First-principles data

When MoPo2Se2 in P-6m2 is calculated with r2SCAN+rVV10, the D_calc is 8.32 g/cm^3, the decomposition energy (negative if stable) is 141 meV atom⁻¹, the cohesive energy is 3.58 eV/atom and the D(EF) is 0.35 per eV per atom. When Ba3H2Ni4P4 in I4/mmm is calculated with DFT-r2SCAN, the D_calc is 5.24 g/cm^3, the decomposition energy (negative if stable) is 150 meV atom⁻¹, the cohesive energy is 3.99 eV/atom and the D(EF) is 0.50 per eV per atom. We ran DFT-r2SCAN on As2Pt2RbSr in P-3m1 and found that its D_calc is 7.61 g/cm^3, its decomposition energy (negative if stable) is 77 meV atom⁻¹, its cohesive energy is 4.09 eV/atom and its D(EF) is 0.80 per eV per atom. Experiment gives Na3AlF6 (cryolite, P21/c) a density of 3 g/cm³ (specific gravity). We ran r2SCAN+rVV10 on Na3AlF6 in Ia-3d (no spin) and found that its D_calc is 2.61 g/cm^3 and its cohesive energy is 4.58 eV/atom.